Ba₂LaReO₆ in P2₁
functional: r²SCAN
volume: 16.1 Å³ per atom

ScMo₃N₆ in P6₃/mcm
functional: r²SCAN
magnetic moment: 0.00 μB per atom